First-principles data

When an ordered monolayer of the thiol C6H6S (R-SH → RS* + H*, R = phenyl, H* on a surface anion) on bare RuO2(110) (2.55 molecules per nm², 1 per cell) is calculated with BEEF-vdW on rev-vdW-DF2 geometries (remark: not checked against measurements; r2SCAN+rVV10's magnetism here may be an artefact; without spin, though the layer may be magnetic), the energy change per molecule on reaction of the gas with the uncoated surface (negative if energy is released) is -2.05 eV.

When a surface Al atom (bonded to 5 O, and to O of the adsorbate; 3.4 Å below the adsorbate-free surface's top heavy atom) beside reacted OH (turned into H2O (with H from the slab, on Al)) on amorphous Al₂O₃ bearing 7.2 OH groups per square nanometer (areal coverage of 0.90 per square nanometer) is calculated with HSE06 ΔSCF on r2SCAN+rVV10 geometries (remark: its lab check passed, but had no case like this; one small patch, and a learned potential made the glass; the surface is metastable, as it has a lower form; other products may be lower), the Al 2p3/2 BE shift from the substrate signal is 0.03 eV.

We ran ωB97X-D3(BJ) on the saddle point of the gas-phase protolysis reaction RuOF₄ + HN(CH₃)₂ → RuO(N(CH₃)₂)F₃ + HF (on the singlet potential energy surface) and found that its length of the forming H–F bond is 1.11 Å and its BO_Mayer(H–F) of the forming bond is 0.58.

When a regular Hf-O bond near the interface of HfSiO4 on Si(001) (1.4 Å into the amorphous HfSiO4 from interface 1, the upper (001) face of Si against HfSiO4, total charge 0, reaction: Hf-O + H2 → Hf-H + H-O) is calculated with r2SCAN+rVV10 (remark: one path at one site in one model; not checked against measurements), the activation energy of the forward reaction is 2.55 eV, the E_a,rev is 0.24 eV and the E_FS − E_IS is 2.31 eV.